Simulation summary

A gain peak (mostly the wag of NH2 bonded to Mo and N) in the infrared difference spectrum (after less before, reacting groups only, field normal to the surface, 20 cm-1 line width) of the step N2H4 → NHNH2* + H* (N2H4 dissociates at a bond to H) on bare (110)-oriented Mo (1.1 nm² cell) was studied in r2SCAN+rVV10 (remark: not checked against measurements; the product may have lower forms), where its increase in IIR per cell, reported as one line of the same peak amplitude equals 22 km/mol. An O atom (bonded to 1 In, 1 Ga and 1 Zn; 3.50 Å from the defect) at an O vacancy (charge +2; the missing O was bonded to 1 In and 2 Ga; nearest metals Ga at 1.9 Å, Ga at 2.1 Å, In at 2.1 Å, In at 3.3 Å and Ga at 3.5 Å) in a-In–Ga–Zn–O with cation ratio In:Ga:Zn = 3:2:1 was studied in r2SCAN meta-GGA (remark: such values missed their lab check; a learned potential made the glass; includes a lasting rearrangement of the glass), where its nuclear quadrupole coupling constant C_Q of ¹⁷O equals 4.32 MHz and its asymmetry parameter η of the electric field gradient tensor equals 0.48. the Al_Si substitutional defect at the (114) symmetric [11̄0]-tilt grain boundary in C11b MoSi₂ (most stable site, one solute atom per 0.81 nm²) was studied in r2SCAN meta-GGA, where its closest Al-Si separation at the solute atom equals 2.35 Å, its closest Al-Mo separation at the solute atom equals 2.58 Å, its Bader charge of the aluminum solute equals 1.61 e and its aluminum solute atomic volume from Voronoi analysis equals 15.6 Å^3. The recoil ejection of ZrF from the surface of fluorinated m-ZrO₂ (001) with bridging F at 7.5 per nm² (kick along the outward normal to the group ZrF as a whole with ligands that it shared with its neighbours, which has 4 Zr-O, 1 Zr-F and 1 F-Zr bonds to the surface and whose Zr lies 1.14 Å below the highest atom, 1.07 nm² cell at 0 K, one trajectory after a recoil of 12.28 eV, the departing fragment being the kicked atoms with any ligands that hung on them, less any that have broken away) was studied in r2SCAN molecular dynamics (remark: may be off, as the trajectory didn't conserve energy well), where its sum of the atomic-sphere magnetic moments of the departing fragment at 13.1 fs equals 0.00 Bohr magnetons, its sum of the atomic-sphere magnetic moments of the departing fragment at 24.33 fs equals 0.00 Bohr magnetons, its sum of the atomic-sphere magnetic moments of the departing fragment at 39.8 fs equals 0.00 Bohr magnetons, its sum of the atomic-sphere magnetic moments of the departing fragment at 56.89 fs equals 0.00 Bohr magnetons, its sum of the atomic-sphere magnetic moments of the departing fragment at 79.88 fs equals 0.00 Bohr magnetons and its sum of the atomic-sphere magnetic moments of the departing fragment at 111.5 fs equals 0.00 Bohr magnetons.